Calculated properties

Ru-for-Al substitution at the coincidence-site-lattice interface of RuAl(110) with O-terminated α-quartz SiO₂(0001) (most stable site, one antisite atom per 1.26 nm², matched at 10:6 surface cells, rotated by 0°, SiO2 strained by 1.1% and -1%) was studied in r2SCAN meta-GGA (remark: an idealized interface, with no sites tried inside the SiO2; the partner has distorted; the host has moments that may be an artifact; the interface was relaxed in a higher electronic state), where its shortest Ru-Ru distance from the antisite atom equals 2.42 Å, its shortest Ru-Al distance from the antisite atom equals 2.80 Å, its Bader charge of the Ru antisite atom equals -0.13 e, its Hirshfeld magnetic moment of the Ru antisite atom equals 0.92 μB and its Voronoi volume of the Ru antisite atom equals 14.8 Å³.